DFT results

- c-silicon, nearest-neighbor C_Si–N_i pair, charge 0, C1 symmetry, local vibrational mode: the 2nd highest of 5: HSE06 at r2SCAN's lattice harmonic wavenumber for a supercell of 64 lattice sites with single-k-point sampling 764 cm^-1